First-principles data

Crystal	Space group	System	Method	Remark	Result
first intermediate in the aqueous cleavage of the Si-N bond of Si(NH2)2-NH in the ring Si(NH2)2NH(SiH2NH)3 (a cluster model of silicon nitride) by water	-	3 further explicit waters, in pure water, associative path; at this point: adduct	ωB97M-V/SMD//B3LYP-D4	-	Wiberg bond index of the Si–N bond to the leaving group 0.72; intrinsic atomic orbital partial charge on the central silicon atom 1.70 e; q_IAO(leaving N) -1.16 e; Wiberg bond order (WBO) of the new silicon–oxygen bond 0.52
β-phase Si3N4 (0001) surface with areal densities of 6.0 NH2/nm² and 6.0 NH/nm²	-	band of the symmetric N-H stretch of weakly hydrogen-bonded NH2 bonded to Si (one mode per cell) at the reacting site after the step N-HfCl3* + N2H4 → N-HfCl2(NHNH2)* + HCl (earlier: HfCl4 binds at N-H and loses Cl as HCl), slab model with a cell area of 1.5 nm²	rev-vdW-DF2	not checked against measurements; the product may have lower forms	IR band intensity per simulation cell (electric field along the surface normal) 5.3 km/mol
ferroelectric orthorhombic (Pca2_1) ZrO2(111) sandwiched between short-circuited Pd(111) electrodes	-	thickness 6 cation planes, fcc-Pd strained in plane to the ferroelectric, atomically sharp interfaces, monodomain, polarization with respect to the cubic fluorite phase	r2SCAN+rVV10	not checked against measurements	min. principal electrode strain for lattice matching to the film (tensile > 0) -1.7 %; maximum principal strain of the electrode matched to the film (tensile positive) 0.9 %
AlH(dmap) adsorbed on Al-terminated Ni2Al3(10-11)	-	dmap: 1-dimethylamino-2-propoxide	optB88-vdW//rev-vdW-DF2	the same calculation in rev-vdW-DF2 missed its lab check	formation energy relative to Al(s), CH4(g), H2O(g), NH3(g) and H2(g) 1.46 eV
monoclinic HfO2	P21/c	substitutional Zr on the Hf site neighboring substitutional Ti on the Hf site, charge +1, spin 1/2, about C1 symmetry, nucleus: Zr with 7 O at 2.03 to 2.24 Å, part of the defect, 2.24 Å from the atom with the most spin	HSE06	-	N↑ − N↓ in the atom's Voronoi cell -0.011 electrons; net s-electron spin within the atom's projector augmented-wave sphere -0.002 electrons; spin-up minus spin-down p occupation in the atom's PAW sphere -0.001 electrons; N_d↑ − N_d↓ in the atom's PAW sphere -0.008 electrons
Bi2Se3	R-3m	cleavage on the (0001) plane, tetradymite structure, cut between atomic planes 2.80 Å apart, with Se outermost on both sides	r2SCAN+rVV10	on a k-mesh that may miss the band edges	theoretical band gap at a rigid opening of 1.4 Å 0.78 eV; theoretical band gap at a rigid opening of 1.9 Å 0.79 eV; theoretical band gap at a rigid opening of 2.6 Å 0.80 eV; theoretical band gap at a rigid opening of 3.6 Å 0.80 eV
gaseous BMe2(OtBu)	-	name: (tert-butoxy)dimethylborane	binary-encounter-Bethe (BEB) theory on G0W0 levels//ωB97X-D3(BJ)	not checked against measurements	100 eV total electron ionisation (EI) cross-section 21.0 Å²; 200 eV total electron ionisation (EI) cross-section 16.7 Å²; 500 eV total electron ionisation (EI) cross-section 9.77 Å²; 1000 eV total electron ionisation (EI) cross-section 5.92 Å²
indium zinc oxide (amorphous, 1 In per 3 Zn)	-	O atom (bonded to 1 In and 3 Zn at 1.98 to 2.07 Å), quenched sample no. 5, free of defects	r2SCAN with semicore states	such values missed their lab check; a learned potential made the glass	C_Q(¹⁷O) 3.69 MHz
rupture of the Ti–O linkage of Ti(OSiH3)2(OH)–OSiH3 (a molecular model of titanium silicate) on reaction with H3PO4 in water	-	plus 3 explicit H2O, etchant conc. 1 M, route beginning with attachment of the incoming group to the metal	ωB97M-V/C-PCM//B3LYP-D4	this method missed its lab check; includes the metal's uptake of water; the metal may hold too few waters; forms with a further bridge, which can be much lower, were left out	ΔG(separated reactants → reactant complex) at 25 °C -4.3 kJ/mol; G_rel of the 1st TS (forming Ti–O bond, 25 °C, zero at separated reactants) 28.6 kJ/mol; Gibbs energy change at 25 °C from the separated reactants to the first intermediate (bond uncleaved, metal bearing a new group other than water) -32.2 kJ/mol; ΔG of the second intermediate vs. separated reactants (bond intact, new ligand other than H2O on the metal, 25 °C) -15.2 kJ/mol; ΔG of the product complex vs. separated reactants (25 °C) -7.1 kJ/mol
aqueous HF plus H3O⁺ etching step breaking the Si-O bond of Si(C2H5)(CH3)2-OSiH3 (silylated oxide or low-k film cluster model)	-	explicit solvation by 3 extra waters, 1 molar etchant in preassociated form, direct channel, not via an adduct	PBE0-D3(BJ)/SMD//B3LYP-D4	this method missed its lab check	Gibbs free energy barrier at 25 °C (largest rise from the reactants or any preceding minimum) 87.1 kJ/mol; common logarithm of the transition-state theory (TST) rate per bond per second with 1 molar pre-associated etchant at 25 °C -2.5
SiH3Cl* → SiH2Cl* + H* on Co/Si-terminated CoSi(100) with 1.9 Cp/nm² preadsorbed	-	periodic surface cell of 1.56 square nanometres	r2SCAN+rVV10//rev-vdW-DF2	the same calculation in rev-vdW-DF2 missed its lab check on clean surfaces' barriers; the slab's lower magnetic state isn't used	reverse barrier referenced to the products adsorbed separately 0.72 eV; E_TS relative to the gas-phase reactant -1.37 eV
the reaction CHCCCH* → 2 CHC* on Rh(100)	-	-	r2SCAN+rVV10//rev-vdW-DF2	not checked against measurements	reaction energy at infinite separation of the adsorbed species -0.38 eV